compound	space group	system	theory	remark	result
ordered SnSe₀.₂₅S₀.₇₅	Cm	-	rVV10	-	highest zone-centre vibration of the computed cell 227.0 cm⁻¹; energy of mixing from SnS and SnSe in the P21/m structure 4.431 meV/atom
InAl₃P₂Sb₂	Cm	shear strain of +2.25% between the [010] and [001] directions	hybrid DFT (HSE06)	-	computed band gap 1.3 eV
Hf₃Al₂B₄	R32	ε = +1.6% along [11̄00], all other strain components zero	HISS	-	density of states within about 0.2 eV of the Fermi level 0.108 states/eV per atom; energy relative to the unstrained cell 3.719 meV/atom; uniaxial stress, positive in tension 6.039 GPa
Zn₃N₂	C2/m	-	DFT (r2SCAN)	-	density of states within about 0.4 eV of the Fermi level 0.029 states/eV per atom
Sn3Si6C	Imm2	-	rev-vdW-DF2	-	formation energy 0.4 eV per atom
Sr₆Ir₃ZnCd₂	Cm	-	hybrid DFT (HSE06)	-	formation energy -0.2 eV per atom
AgIn₂AsS₂	I4̄m2	-	PET-MAD-S 1.6 (machine-learned potential)	-	elastic constant C44 17.01 GPa; Poisson's ratio (Hill average) 0.373; longitudinal speed of sound in a polycrystal 3.808 km/s; transverse speed of sound in a polycrystal 1.713 km/s; elastic Debye temperature 194.5 K
NbCoSi	F4̄3m	-	M08-SO	-	computed smallest direct gap 3.925 eV
La₂NiCuC	P4/mmm	-	hybrid DFT (HSE06)	doubtful: a missing or small moment may come from starting with too little spin, or none	density of states within about 0.2 eV of the Fermi level 0.670 states/eV per atom
In4NP2As	Amm2	-	DFT (r2SCAN)	-	volume 24 Å³ per atom
1T-SnSe₂	P3̄m1	under biaxial strain of -1.5% in the (0001) plane	rev-vdW-DF2	without LO-TO splitting	highest zone-center phonon frequency 244 cm⁻¹
Tl₂AgIrCl₆	P3̄m1	-	WC	-	hole mass (harmonic mean over directions) 2.186 m_e